DFT results

When orthorhombic NiPd2 (Immm) is calculated with r2SCAN+rVV10, the net magnetic moment is 0.5 μB per atom. When the (11-20) surface of hexagonal Ni2CoRu (P-6m2) (film thickness 5.1 Å) is calculated with HISS (remark: doubtful: the run may have ended in a false, metastable or unconverged electronic or spin state), the net magnetic moment is 1.5 μB per atom. We ran optPBE-vdW on the (110) surface of tetragonal CuFeO (P4/nmm) (film thickness 8.0 Å) (remark: not the ground state) and found that its net magnetic moment is 1.2 μB per atom. When the (100) surface of KH2MnPO5 (Pmn21) (5.7 Å film) is calculated with HSE06 (remark: not the ground state), the net magnetic moment is 0.5 μB per atom. We ran HSE06 on triclinic HMnCl3 (P-1) (remark: not the ground state) and found that its net magnetic moment is 1.0 μB per atom. When the (001) surface of CsMoO3 (P21/m) (14.2 Å film) is calculated with HSE06, the net magnetic moment is 0.2 μB per atom. We ran r2SCAN on a (010) film of Mn2Ag2AlS6 (about 10 Å thick (on the ordered crystal's own axes), with Se for the outermost S) and found that its net magnetic moment is 0.5 μB per atom. We ran PBEsol on rhombohedral TlVF2 (R-3m) and found that its net magnetic moment is 0.7 μB per atom. When a sheet of orthorhombic CoC4N2H4Cl2 (Cmmm) (3 monolayers) is calculated with r2SCAN+rVV10, the net magnetic moment is 0.2 μB per atom. When the (010) surface of FeCo5Al6 (Cmmm) (6.0 Å film) is calculated with PBEsol, the net magnetic moment is 0.2 μB per atom. When the (010) surface of Y2Fe2CSn2 (C2/m) (10.1 Å film) is calculated with HSE06, the net magnetic moment is 0.7 μB per atom. We ran r2SCAN on monoclinic Ni6PtFe2 (C2/m) and found that its net magnetic moment is 1.2 μB per atom. We ran r2SCAN on rhombohedral MoVF6 (R-3) and found that its net magnetic moment is 0.6 μB per atom. We ran mBEEF on the (110) surface of cubic Mn2NbHf (Fm-3m) (film thickness 6.5 Å) and found that its net magnetic moment is 0.8 μB per atom. When the (110) surface of tetragonal AuMn2Zr3 (P4/mmm) (film thickness 8.9 Å) is calculated with r2SCAN, the net magnetic moment is 0.8 μB per atom. We ran PBEsol on the (0001) surface of MnAu3 (P63/mmc) (4.7 Å film) (remark: not the ground state) and found that its net magnetic moment is 1.1 μB per atom. When Zr2VSe6 (C2/m) is calculated with r2SCAN+D3(BJ), the net magnetic moment is 0.1 μB per atom. We ran PBEsol on a (11-20) film of PtGdP (thickness ≈ 10 Å, Y substituted for the outermost Gd) and found that its net magnetic moment is 1.4 μB per atom. When orthorhombic RuMnCaP2 (F222) is calculated with r2SCAN, the net magnetic moment is 0.3 μB per atom. We ran LDA on V3Se4 (C2/m) (remark: not the ground state) and found that its net magnetic moment is 0.3 μB per atom. We ran LDA on a (010) film of Co2Ni3As2 (about 11 Å thick (on the ordered crystal's own axes)) and found that its net magnetic moment is 0.2 μB per atom. When rhombohedral V3NbTe8 (R-3m) is calculated with LDA, the net magnetic moment is 0.2 μB per atom. When the (10-10) surface of hexagonal AlCrTaC (P63mc) (film thickness 5.1 Å) is calculated with PBEsol, the net magnetic moment is 0.3 μB per atom. When tetragonal Mn2AgAsTe4 (I-42m) is calculated with optB86b-vdW (remark: not the ground state), the net magnetic moment is 1.2 μB per atom.